crystal	system	method	remark	result
gaseous SrCp2	name: bis(cyclopentadienyl)strontium	binary-encounter-Bethe (BEB) theory on G0W0 levels//ωB97X-D3(BJ)	not checked against measurements	total electron-impact ionization cross section Q_ion(10 eV) 1.54 Å²; total electron-impact ionization cross section Q_ion(12 eV) 3.26 Å²; total electron-impact ionization cross section Q_ion(15 eV) 6.86 Å²; total electron-impact ionization cross section Q_ion(20 eV) 13.0 Å²; total electron-impact ionization cross section Q_ion(30 eV) 21.4 Å²; total electron-impact ionization cross section Q_ion(50 eV) 27.6 Å²
gaseous HNEt2	name: diethylamine	binary-encounter-Bethe (BEB) theory on G0W0 levels//ωB97X-D3(BJ)	not checked against measurements	total electron-impact ionization cross section Q_ion(10 eV) 0.151 Å²; total electron-impact ionization cross section Q_ion(12 eV) 0.441 Å²; total electron-impact ionization cross section Q_ion(15 eV) 1.70 Å²; total electron-impact ionization cross section Q_ion(20 eV) 4.91 Å²; total electron-impact ionization cross section Q_ion(30 eV) 9.76 Å²; total electron-impact ionization cross section Q_ion(50 eV) 13.7 Å²
gaseous MgH(OEt)	name: ethoxohydridomagnesium	binary-encounter-Bethe (BEB) theory on Hartree-Fock orbitals with an ωB97M-V threshold	not checked against measurements	total electron-impact ionization cross section Q_ion(10 eV) 0.0628 Å²; total electron-impact ionization cross section Q_ion(12 eV) 0.545 Å²; total electron-impact ionization cross section Q_ion(15 eV) 1.67 Å²; total electron-impact ionization cross section Q_ion(20 eV) 3.95 Å²; total electron-impact ionization cross section Q_ion(30 eV) 7.15 Å²; total electron-impact ionization cross section Q_ion(50 eV) 9.71 Å²
gaseous IrH	name: iridium monohydride	binary-encounter-Bethe (BEB) theory on G0W0 levels//ωB97X-D3(BJ)	not checked against measurements	total electron-impact ionization cross section Q_ion(10 eV) 0.516 Å²; total electron-impact ionization cross section Q_ion(12 eV) 1.53 Å²; total electron-impact ionization cross section Q_ion(15 eV) 3.09 Å²; total electron-impact ionization cross section Q_ion(20 eV) 5.07 Å²; total electron-impact ionization cross section Q_ion(30 eV) 7.23 Å²; total electron-impact ionization cross section Q_ion(50 eV) 8.55 Å²
gaseous InH2Ph	name: dihydrido(phenyl)indium	binary-encounter-Bethe (BEB) theory on G0W0 levels//ωB97X-D3(BJ)	not checked against measurements	total electron-impact ionization cross section Q_ion(10 eV) 0.312 Å²; total electron-impact ionization cross section Q_ion(12 eV) 1.50 Å²; total electron-impact ionization cross section Q_ion(15 eV) 3.87 Å²; total electron-impact ionization cross section Q_ion(20 eV) 8.08 Å²; total electron-impact ionization cross section Q_ion(30 eV) 13.9 Å²; total electron-impact ionization cross section Q_ion(50 eV) 18.6 Å²
gaseous AlH(OSiH3)	name: hydrido(siloxo)aluminium	binary-encounter-Bethe (BEB) theory on G0W0 levels//ωB97X-D3(BJ)	not checked against measurements	total electron-impact ionization cross section Q_ion(10 eV) 0.286 Å²; total electron-impact ionization cross section Q_ion(12 eV) 0.637 Å²; total electron-impact ionization cross section Q_ion(15 eV) 1.91 Å²; total electron-impact ionization cross section Q_ion(20 eV) 4.27 Å²; total electron-impact ionization cross section Q_ion(30 eV) 7.26 Å²; total electron-impact ionization cross section Q_ion(50 eV) 9.27 Å²
gaseous SbMe2(OSiMe3)	name: dimethyl(trimethylsiloxo)antimony	binary-encounter-Bethe (BEB) theory on Hartree-Fock orbitals with an ωB97M-V threshold	not checked against measurements	total electron-impact ionization cross section Q_ion(10 eV) 0.372 Å²; total electron-impact ionization cross section Q_ion(12 eV) 1.09 Å²; total electron-impact ionization cross section Q_ion(15 eV) 2.91 Å²; total electron-impact ionization cross section Q_ion(20 eV) 8.31 Å²; total electron-impact ionization cross section Q_ion(30 eV) 15.9 Å²; total electron-impact ionization cross section Q_ion(50 eV) 22.0 Å²
gaseous Pt(MeCp)HMe2	name: hydridodimethyl(methylcyclopentadienyl)platinum	binary-encounter-Bethe (BEB) theory on Hartree-Fock orbitals with an ωB97M-V threshold	not checked against measurements	total electron-impact ionization cross section Q_ion(10 eV) 0.847 Å²; total electron-impact ionization cross section Q_ion(12 eV) 1.77 Å²; total electron-impact ionization cross section Q_ion(15 eV) 4.00 Å²; total electron-impact ionization cross section Q_ion(20 eV) 9.38 Å²; total electron-impact ionization cross section Q_ion(30 eV) 17.4 Å²; total electron-impact ionization cross section Q_ion(50 eV) 24.0 Å²
gaseous furan	-	binary-encounter-Bethe (BEB) theory on G0W0 levels//ωB97X-D3(BJ)	not checked against measurements	total electron-impact ionization cross section Q_ion(10 eV) 0.172 Å²; total electron-impact ionization cross section Q_ion(12 eV) 0.677 Å²; total electron-impact ionization cross section Q_ion(15 eV) 1.57 Å²; total electron-impact ionization cross section Q_ion(20 eV) 3.63 Å²; total electron-impact ionization cross section Q_ion(30 eV) 6.96 Å²; total electron-impact ionization cross section Q_ion(50 eV) 9.86 Å²
gaseous ReS3	name: rhenium trisulfide	binary-encounter-Bethe (BEB) theory on Hartree-Fock orbitals with an ωB97M-V threshold	not checked against measurements; its ionization threshold is unsure	total electron-impact ionization cross section Q_ion(10 eV) 0.125 Å²
gaseous OsF2	name: osmium difluoride	binary-encounter-Bethe (BEB) theory on G0W0 levels//ωB97X-D3(BJ)	not checked against measurements	total electron-impact ionization cross section Q_ion(10 eV) 0.0391 Å²; total electron-impact ionization cross section Q_ion(12 eV) 0.324 Å²; total electron-impact ionization cross section Q_ion(15 eV) 1.05 Å²; total electron-impact ionization cross section Q_ion(20 eV) 2.76 Å²; total electron-impact ionization cross section Q_ion(30 eV) 5.19 Å²; total electron-impact ionization cross section Q_ion(50 eV) 7.34 Å²
gaseous BH3(py)	name: trihydrido(pyridine)boron	binary-encounter-Bethe (BEB) theory on G0W0 levels//ωB97X-D3(BJ)	not checked against measurements	total electron-impact ionization cross section Q_ion(10 eV) 0.0115 Å²; total electron-impact ionization cross section Q_ion(12 eV) 0.732 Å²; total electron-impact ionization cross section Q_ion(15 eV) 2.52 Å²; total electron-impact ionization cross section Q_ion(20 eV) 6.00 Å²; total electron-impact ionization cross section Q_ion(30 eV) 11.2 Å²; total electron-impact ionization cross section Q_ion(50 eV) 15.4 Å²